Calculated properties

Formula	Case	Method	Remark	Barrier height from the adsorbed reactant to the transition state [eV]	Transition-state energy relative to that on the clean surface, both referenced to the gas phase [eV]
reaction Ir(hfac)(CO)2* → Ir(hfac)(CO)* + CO* on Ir(111) precovered with 4.3 C2H5 per nm²	1.61 nm² cell, hfac: hexafluoroacetylacetonate	optB88-vdW//rev-vdW-DF2	the same calculation in rev-vdW-DF2 missed its lab check on clean surfaces' barriers	0.27	0.97